Computed values

Compound  Symmetry  Method  Result
BaAl2S4  P4/nbm  r2SCAN+rVV10  shear modulus 22.2 GPa; E-modulus 55.7 GPa; Poisson's ratio (μ) 0.26; D_calc 3.01 g/cm3; inverse volume compressibility 37.1 GPa; universal anisotropy factor A_U 0.57
Na2CdSnSe2S2  C2  r2SCAN+rVV10  Bader volume averaged over Na sites 9.8 Å^3; Bader volume averaged over Cd sites 18.8 Å^3; Bader volume averaged over Sn sites 18.5 Å^3; Bader volume averaged over Se sites 36.3 Å^3; Bader volume averaged over S sites 32.7 Å^3